the (10$\bar{1}$5) surface of ruthenium covered with adsorbed ethylbenzene (1.35 nm² cell, PhEt: ethylbenzene) was studied in r²SCAN+rVV10//rev-vdW-DF2 (remark: not checked against measurements; a forced packing, past saturation), where its average chemisorption or physisorption energy per adsorbate at 4.4 per nm², negative if bound equals -0.58 eV.
Within optB88-vdW//rev-vdW-DF2, NH$_3$ adsorbed on Ir(111) (periodic surface cell of 1.03 square nanometres) (remark: at best metastable in rev-vdW-DF2) is found to have an average chemisorption or physisorption energy per adsorbate at 6.8 per nm², negative if bound of -0.65 eV.